First-principles data

In2 Pt1 Y6 [P-62m]
functional: DFT-r2SCAN
N(E) within ~0.4 eV of EF: 1.236 states/eV per atom

Co1 F2 [Pa-3], neutral missing F atom (V_F), 24-atom simulation cell
functional: DFT-r2SCAN
remark: not the ground state; doubtful: the run may have ended in a false, metastable or unconverged electronic or spin state
N(E) within ~0.4 eV of EF: 0.477 states/eV per atom

Sc10Sb5As3Se2 [Pm]
functional: DFT (LDA)
N(E) within ~0.4 eV of EF: 0.328 states/eV per atom

NiAs-type ZrTe [P63/mmc]
functional: HISS+SOC
N(E) within ~0.4 eV of EF: 0.291 states/eV per atom